Simulation summary

We ran PET-OMat-S (machine-learned potential) on monoclinic GaIn3As2PSb in Cm and found that its formation energy is -0.2 eV/atom.

When orthorhombic CdHg2ZnS4 (cadmium mercury zinc sulfide) in Amm2 is calculated with r2SCAN meta-GGA, the formation energy is -0.5 eV/atom.